When NaTaO2 (P63/mmc) is calculated with rMGGAC, the hole mass (harmonic mean over directions) is 0.684 m_e.
We ran TASK on RbAlP (C2/m) (+1.6% uniaxial strain along [010]) and found that its hole mass (harmonic mean over directions) is 0.547 m_e.
When Ti3S5Te (P31m) (with the lattice vectors of Hf3S5Te) is calculated with vdW-DF-cx (remark: doubtful: the gap is so narrow that the bands may be inverted), the mean electron effective mass is 1.16 m_e.
We ran HSE06 hybrid DFT on Sn2HgSeTe2 (I4/mmm) and found that its density of states within about 0.2 eV of the Fermi level is 0.124 states/eV per atom.
We ran r2SCAN meta-GGA on ScIrPdB2 (I-4m2) and found that its density is 9.916 g/cm³, its mean distance to the nearest neighbour is 2.199 Å, its lattice constant a is 3.754 Å, its lattice constant c is 8.680 Å and its mean distance from the Pd site to its 4 nearest neighbours is 2.256 Å.
We ran DFT (PBEsol) on Ag2Ni (P-3m1) and found that its bulk modulus is 144 GPa.
When MnNi5Ga6 (Immm) is calculated with HSE06 hybrid DFT (remark: not the ground state; doubtful: it relaxed to a cell whose proportions differ from the given one's by over 8%), the density of states within about 0.4 eV of the Fermi level is 0.266 states/eV per atom, the spin polarisation near the Fermi level is -8.61 % and the largest spin moment on one atom is 4.096 μB.
When BaYCu2Si2 (P-3m1) is calculated with PET-OMat-S (machine-learned potential) (remark: without LO-TO splitting), the highest zone-center phonon frequency is 272 cm-1.
We ran r2SCAN meta-GGA on C24H12Cl4N4O2S8 (P-1) (under 6 GPa) and found that its density of states within about 0.4 eV of the Fermi level is 0.065 states/eV per atom.
When ZnIn8 (I4/mmm) is calculated with r2SCAN meta-GGA, the volume is 25.0 Å³/atom.
When HfV2C2 (R-3m) (+3% strain along the [11-20] axis, no transverse cell relaxation) is calculated with r2SCAN meta-GGA, the density of states within about 0.2 eV of the Fermi level is 0.404 states/eV per atom, the energy relative to the unstrained cell is 13.41 meV/atom and the uniaxial stress, positive in tension is 12.01 GPa.
We ran r²SCAN+rVV10 on NiTa2Cl12 (P-1) (-1.2% [100] uniaxial strain) and found that its computed band gap is 2.19 eV.
We ran BLYP on Sr2Ag2PSb (P-6m2) (+4.5% biaxial strain in the (10-10) plane) and found that its density of states within about 0.2 eV of the Fermi level is 0.058 states/eV per atom.
We ran r2SCAN meta-GGA on MoPtAu (Cmmm) and found that its density of states within about 0.2 eV of the Fermi level is 0.666 states/eV per atom, its shear modulus (Hill average) is 76.75 GPa, its Young's modulus (Hill average) is 206.6 GPa, its Poisson's ratio (Hill average) is 0.346, its longitudinal speed of sound in a polycrystal is 4.386 km/s and its transverse speed of sound in a polycrystal is 2.128 km/s.
When beta-CuCNS (R3m) is calculated with GLLB-SC (remark: doubtful), the mean electron effective mass is 0.53 m_e.
We ran r2SCAN meta-GGA on CuIn2SbSe2 (I-4m2) (on the lattice of CuIn2AsSe2) and found that its mean distance to the nearest neighbour is 2.516 Å and its mean distance from the Sb site to its 4 nearest neighbours is 2.717 Å.
We ran r2SCAN meta-GGA on Sc3SiS2 (Immm) (ε_biax = -1% in the (001) plane) and found that its volume is 18.4 Å³/atom.
We ran optPBE-vdW on AlGaN2 (P-3m1) and found that its bulk modulus is 230 GPa.
We ran r²SCAN+rVV10+SOC on beta-lutetium disilicate (under +1.12% shear between [001] and [010]) and found that its hole mass (harmonic mean over directions) is 3.116 m_e, its energy relative to the unstrained cell is 0.380 meV/atom and its shear stress is 0.875 GPa.
We ran r2SCAN meta-GGA on Pt3AuAs8 (R-3) and found that its density of states within about 0.4 eV of the Fermi level is 0.295 states/eV per atom.
We ran PBEsol+DMFT on TiFeAs (P-62m) and found that its largest lasting moment of a d shell in the paramagnet is 0.529 μB, its largest instantaneous moment of a d shell is 1.795 μB and its mass enhancement of the quasiparticles is 1.531.
We ran HSE06 hybrid DFT on NbMo8 (I4/mmm) (remark: doubtful: it includes the strain energy of another functional's geometry) and found that its formation energy is -0.04 eV/atom.
When ZrTiPd2Si2 (I-4) is calculated with r²SCAN+rVV10 (remark: doubtful: it includes the strain energy of another functional's geometry), the formation energy is -0.25 eV/atom.
When Li2InBS4 (I-4) is calculated with PET-MAD-S 1.6 (machine-learned potential), the volume is 18.9 Å³/atom.